Calculated properties

formula  symmetry  system  functional  result
BaSiS3  C2/m  -  r²SCANh  calculated VBM–CBM gap 3.90 eV
Al3NP2  Imm2  at p = 5 GPa  r²SCAN  average volume per atom 15.8 Å³/atom
MoRu  Pmma  -  PET-OMAD-S (machine-learned potential)  ΔE_f 0.03 eV/atom
brownmillerite-type Sr2In2O5  -  uniaxial strain ε = -1.6% along [100]  GGA-PBEsol  strain-induced change in total energy 1.274 meV atom⁻¹; uniaxial stress (tension positive) -1.648 GPa